{"formula": "interstitial H solute at the asymmetric 52.2° Σ75 (3 4̄ 0)/(2 1̄1 10) boundary in fcc Cu", "case": "stability rank 18 (of 151 sites, from the most stable down) by ML interatomic potential, 1.04 solute atoms per nm² of area", "xc": "PBEsol", "remark": "not checked against measurements; may depend on the cell's size", "energy of segregation from the most favorable bulk Cu site (negative for exothermic segregation) [eV]": -0.12}